When the band of the N-H stretch of weakly hydrogen-bonded NH bonded to two Si (one mode per cell) at the reacting site after the step N-H* + SiH3(NiPr2) → N-SiH3* + HNiPr2 on β-Si3N4(0001) with 6.0 NH2 and 6.0 NH per nm² (1.5 nm² cell) is calculated with rev-vdW-DF2 (remark: such values missed their lab check in r2SCAN+rVV10; the product may have lower forms), the ν̃_harm is 3327 cm^-1.
We ran r2SCAN+rVV10 on the Zr<sub>Ge</sub> defect in α-GeSe (Pnma, No. 62) and found that its zirconium Bader net charge at a total defect charge of +2 is 1.93 e and its zirconium Bader net charge at a total defect charge of +1 is 1.73 e.